Computed values

Crystal	Symmetry	Case	Theory	Mean-field TC from the disordered local moment (DLM) state [K]
RbMnZnAs2	#119	transition: Curie	r2SCAN disordered spins	1110